AlH(CH3)F adsorbed on Al-terminated γ-TiAl(110); detailed balance with unit sticking on r2SCAN+rVV10//rev-vdW-DF2 (remark: the same calculation in rev-vdW-DF2 missed its lab check on binding energies; the slab's lower magnetic state isn't used); common logarithm of the desorption rate coefficient k_des in s⁻¹ at 200 °C -4.7; common logarithm of the desorption rate coefficient k_des in s⁻¹ at 300 °C -0.8; common logarithm of the desorption rate coefficient k_des in s⁻¹ at 400 °C 1.8
NO adsorbed on C54-TiSi2(111) with Si termination; detailed balance with unit sticking on r2SCAN+rVV10//rev-vdW-DF2 (remark: the same calculation in rev-vdW-DF2 missed its lab check on binding energies); common logarithm of the desorption rate coefficient k_des in s⁻¹ at 200 °C -9.6; common logarithm of the desorption rate coefficient k_des in s⁻¹ at 300 °C -5.0; common logarithm of the desorption rate coefficient k_des in s⁻¹ at 400 °C -1.7
cyclic C(CH2CH3)CH2CH2CH2CH adsorbed on the Rh(211) surface; detailed balance with unit sticking on rev-vdW-DF2 (remark: this method missed its lab check on binding energies); common logarithm of the desorption rate coefficient k_des in s⁻¹ at 200 °C -3.8; common logarithm of the desorption rate coefficient k_des in s⁻¹ at 300 °C 0.0; common logarithm of the desorption rate coefficient k_des in s⁻¹ at 400 °C 2.6
adsorbed Ir(CH2CHCH2)3 on Ir(211); detailed balance with unit sticking on RPBE//rev-vdW-DF2 (remark: the same calculation in rev-vdW-DF2 missed its lab check on binding energies); common logarithm of the desorption rate coefficient k_des in s⁻¹ at 200 °C -11.6; common logarithm of the desorption rate coefficient k_des in s⁻¹ at 300 °C -6.2; common logarithm of the desorption rate coefficient k_des in s⁻¹ at 400 °C -2.5